According to r2SCAN+rVV10, a single Co adatom on the Al_0.75Sn_0.25 top layer of Al(111) (remark: the adatom is metastable, as it's lower once it enters or rearranges the surface; functionals disagree on its spin; the added element's arrangement is assumed) has a nearest Al neighbor distance at the minimum-energy binding site of 2.39 angstrom, a Δz from the clean surface's topmost atom, at the most stable binding site of 0.55 angstrom, a net Bader charge at the lowest-energy adsorption site of -1.49 e and an abs(m_s) of the adatom from Hirshfeld partitioning, lowest-energy adsorption site of 1.56 Bohr magnetons.